Computed values

| Compound | Space group | Functional | Volume [Å³ per atom] |
|---|---|---|---|
| rhombohedral AlCuPY | #160 | r2SCAN+rVV10 | 18.0 |